First-principles data

[transition-state theory on optB88-vdW//r²SCAN+rVV10] methylated amorphous SiO2 (a model of SiOCH), with 2.8 Si-CH3 and 1.4 OH per nm², RuO4 adsorbed on a full inhibitor layer of octylphosphonic acid (bound by OctPO3H2 + OH* → PC8H18O3* + H2O; 0.7 per nm²), 1.45 nm² cell (remark: not checked against measurements; one patch of a glass that a learned potential made; the slab may have a lower form; with estimated vibrations): kB T² d ln k_des/dT for molecular desorption at 250 °C = 0.37 eV, decadic logarithm of the molecular desorption rate constant in s⁻¹ at 150 °C = 10.9, decadic logarithm of the molecular desorption rate constant in s⁻¹ at 250 °C = 11.8, decadic logarithm of the molecular desorption rate constant in s⁻¹ at 350 °C = 12.4
[transition-state theory on rev-vdW-DF2//r²SCAN+rVV10] non-crystalline Si3N4 with 4.3 surface NH2 and 4.3 surface NH per square nanometer, WCl5 adsorbed on a full inhibitor layer of acetic acid (bound by AcOH + NH2* → C2H3O2* + NH3; 4.3 per nm²), less one molecule per cell,, 1.16 nm² supercell (remark: not checked against measurements; one patch of a glass that a learned potential made; the slab has a lower form; with estimated vibrations): kB T² d ln k_des/dT for molecular desorption at 400 °C = 1.11 eV, decadic logarithm of the molecular desorption rate constant in s⁻¹ at 250 °C = 7.4, decadic logarithm of the molecular desorption rate constant in s⁻¹ at 400 °C = 9.8, decadic logarithm of the molecular desorption rate constant in s⁻¹ at 550 °C = 11.3
[transition-state theory on rev-vdW-DF2//r²SCAN+rVV10] bare Mo(110), pyridine adsorbed, 1.12 nm² cell (remark: this method missed its lab check on desorption): kB T² d ln k_des/dT for molecular desorption at 250 °C = 2.88 eV, decadic logarithm of the molecular desorption rate constant in s⁻¹ at 150 °C = -16.0, decadic logarithm of the molecular desorption rate constant in s⁻¹ at 250 °C = -9.4, decadic logarithm of the molecular desorption rate constant in s⁻¹ at 350 °C = -5.0, decadic logarithm of the molecular desorption rate constant in s⁻¹ at 450 °C = -1.8
[transition-state theory on optB88-vdW//r²SCAN+rVV10] clean ruthenium (0001) surface, 1-octanethiol adsorbed, 1.57 nm² supercell (remark: not checked against measurements; crowded by its periodic images): kB T² d ln k_des/dT for molecular desorption at 250 °C = 2.27 eV, decadic logarithm of the molecular desorption rate constant in s⁻¹ at 150 °C = -6.8, decadic logarithm of the molecular desorption rate constant in s⁻¹ at 250 °C = -1.6, decadic logarithm of the molecular desorption rate constant in s⁻¹ at 350 °C = 1.9, decadic logarithm of the molecular desorption rate constant in s⁻¹ at 450 °C = 4.4
[transition-state theory on r²SCAN+rVV10] amorphous Al2O3 with 7.2 OH/nm², Mo(CO)6 adsorbed on a full inhibitor layer of benzotriazole (bound by benzotriazole + OH* → C6H4N3* + H2O; 3.6 per nm²), less one molecule per cell,, 1.11 nm² supercell (remark: not checked against measurements; one patch of a glass that a learned potential made; the slab has a lower form; with estimated vibrations): kB T² d ln k_des/dT for molecular desorption at 250 °C = 0.61 eV, log10 of the desorption prefactor of the molecularly adsorbed species in s⁻¹ at 250 °C = 16.4, decadic logarithm of the molecular desorption rate constant in s⁻¹ at 150 °C = 9.2, decadic logarithm of the molecular desorption rate constant in s⁻¹ at 250 °C = 10.6, decadic logarithm of the molecular desorption rate constant in s⁻¹ at 350 °C = 11.5
[transition-state theory on optB88-vdW//r²SCAN+rVV10] bare W(110), tetrakis(dimethylamido)molybdenum adsorbed on a full inhibitor layer of butanethiol (bound by BuSH → C4H9* + S* + ½ H2; 2.7 per nm²), 1.48 nm² cell (remark: not checked against measurements; with estimated vibrations): kB T² d ln k_des/dT for molecular desorption at 250 °C = 1.07 eV, decadic logarithm of the molecular desorption rate constant in s⁻¹ at 150 °C = 5.9, decadic logarithm of the molecular desorption rate constant in s⁻¹ at 250 °C = 8.3, decadic logarithm of the molecular desorption rate constant in s⁻¹ at 350 °C = 10.0
[transition-state theory on r²SCAN+rVV10] AlN(0001) with three NH2 and one NH3 per four surface Al atoms, bis(acetylacetonato)dicarbonylruthenium adsorbed, 1.00 nm² supercell (remark: not checked against measurements; crowded by its periodic images; the polar slab has an unscreened field): kB T² d ln k_des/dT for molecular desorption at 250 °C = 0.65 eV, log10 of the desorption prefactor of the molecularly adsorbed species in s⁻¹ at 250 °C = 19.2, decadic logarithm of the molecular desorption rate constant in s⁻¹ at 150 °C = 11.4, decadic logarithm of the molecular desorption rate constant in s⁻¹ at 250 °C = 12.9